First-principles data

compound; space group; case; method; remark; result
AlBaHfIr; F4̄3m; -; vdW-DF3-opt1; -; atomic volume 20.3 Å³/atom
Sc3Pd2Ga3Si; P-62m; on the lattice of Sc3Pd2Al3Si; PBEsol; -; "mean nearest-neighbor separation 2.665 Å; average nearest-neighbor distance at the 4-coordinate Ga site 2.613 Å"
Ga₃NSb₂; I4̄m2; -; LDA; -; atomic volume 21.3 Å³/atom
ordered Sn₀.₅Si₀.₅P; I4̄2d; -; PET-OMAD-S (machine-learned potential); without LO-TO splitting; top zone-centre optical mode 478 cm^-1